Computed values

Task: estimate the r²SCAN+rVV10 result for I4/mcm Ir3Si(101) on P42/mnm RuO2(101).
Answer: work of separation 2.66 J/m², shortest distance across 1.69 Å and contact potential -0.156 eV

Task: estimate the r²SCAN+rVV10 result for orthorhombic CaTiO3 (001)/tetragonal CuGaS2 (110), coincidence cell 2.
Answer: work of separation 1.03 J/m², shortest distance across 1.89 Å and interface dipole -1.35 eV

Q: What does r²SCAN with HSE06 band edges give for Mg in contact with CdSe (10-10) (remark: this method failed a lab check: a barrier's change between two contacts on one III–V crystal; this method failed a lab check: a barrier's change between two nitrides or other such compounds on Si or Ge)?
A: The electron barrier is -0.357 eV and the hole barrier is 1.77 eV.

Q: What does r²SCAN+rVV10 give for monoclinic Ni3Sn4 (001)/cubic BaZrO3 (100), coincidence cell 2 (remark: this method failed a lab check: work of separation)?
A: The work of separation is 1.29 J/m².

Q: What does r²SCAN+rVV10 give for cubic Ir (111)/orthorhombic Si2CN4 (100) (remark: this method failed a lab check: work of separation)?
A: The work of separation is 2.04 J/m².

Q: What does r²SCAN+rVV10 with HSE06 band edges give for Fm-3m NaF(100) on P63/mmc MoSe2(0001)?
A: The valence offset (film less substrate) is -3.22 eV and the conduction offset (film less substrate) is 4.21 eV.

Q: What does r²SCAN+rVV10 give for rhombohedral Cs2O (10-14)/cubic CsPbCl3 (100)?
A: The work of separation is 0.767 J/m², the shortest distance across is 2.09 Å and the interface dipole is -1.72 eV.

Task: estimate the r²SCAN+rVV10 result for P63/mmc Ru(0001) on Pnma GdGaO3(110).
Answer: shortest distance across 2.09 Å and interface dipole 0.244 eV